{"compound": "triclinic SSe3", "space_group": "P1, no. 1", "method": "RPA@r2SCAN", "enthalpy of mixing ΔH_mix with respect to pure C2221 sulfur and C2221 selenium [meV atom⁻¹]": 7.680}